Q: What does r2SCAN+rVV10 give for HfSTe [P21/m, monoclinic]?
A: The energy relative to the R-3m structure is -9.59 meV/atom.

Task: estimate the GGA-PBEsol result for B2MgTe4 [I4/m, tetragonal].
Answer: lowest optical phonon at the zone centre (negative if imaginary) 66.63 cm⁻¹

Q: What does PBEsol+DMFT give for FeNi [R-3m, rhombohedral]?
A: The largest lasting moment of a d shell in the paramagnet is 2.009 μB and the largest instantaneous moment of a d shell is 2.479 μB.

Task: estimate the GAM result for Hg4SeTe4Zn [R3m, rhombohedral] (-0.5% uniaxial strain along [0001]) (remark: doubtful: the differences between the cells may be largely numerical noise or rounding).
Answer: energy relative to the unstrained cell 0.170 meV/atom

Q: What does HSE06 give for AuCaIn4IrSr [P1, triclinic] (-1% biaxial strain in the (001) plane)?
A: The density of states within about 0.4 eV of the Fermi level is 0.376 states/eV per atom.

Task: estimate the SOGGA result for Br4Cl2RuTl2 [C2/m, monoclinic] (-1.5% biaxial strain in the (010) plane).
Answer: density of states within about 0.2 eV of the Fermi level 0.531 states/eV per atom, spin polarisation near the Fermi level -81.06 %, largest spin moment on one atom 1.252 μB, energy relative to the unstrained cell 1.277 meV/atom and mean in-plane stress, positive in tension -0.468 GPa

Q: What does rev-vdW-DF2 give for F2H2Sn [C2/c, monoclinic]?
A: The electron effective mass is 0.99 electron masses.

Q: What does GGA-PBEsol give for Al5GaInP7 [R3m, rhombohedral] (+2% biaxial strain in the (0001) plane)?
A: The volume is 21.7 Å³ per atom.

Q: What does MACE-MPA-0 (machine-learned potential) give for ScMnSnN [P-6m2] (remark: without LO-TO splitting)?
A: The highest zone-center phonon is 401 cm⁻¹.

Q: What does MACE-MPA-0 (machine-learned potential) give for Pb2MgSe3 [Immm] (+2% biaxial strain in the (001) plane)?
A: The energy relative to the unstrained cell is 5.124 meV/atom and the mean in-plane stress, positive in tension is 1.479 GPa.

Task: estimate the PET-OMat-S (machine-learned potential) result for Ba2O5Sc2 [Pbam, orthorhombic] (at 6 GPa).
Answer: volume 15.3 Å³ per atom

Q: What does GGA-PBEsol give for Bi2PbSn2 [I4/mmm, tetragonal]?
A: The theoretical band gap is 0.00 eV.